Computed values

Crystal, System, Functional, Remark, "O 1s binding energy shift without final-state effects, relative to the O average in the defect-free film [eV]", Initial-state O 1s core-level shift (CLS) from the same atom's binding energy in the pristine structure [eV]
low-density non-crystalline InGaZnO₄ (mass density 5.24 g/cm³), "O atom (bonded to 1 Ga and 3 Zn; 3.03 Å from the defect) at an O vacancy (charge 0; the missing O was bonded to 1 In, 1 Ga and 1 Zn; nearest metals Ga at 1.5 Å, Zn at 1.7 Å, In at 2.3 Å, Zn at 3.0 Å and Zn at 3.2 Å)", DFT-r2SCAN, not checked against measurements; a learned potential made the glass; the structure isn't a minimum in HSE06; with the core hole its sign may differ, 0.26, -0.14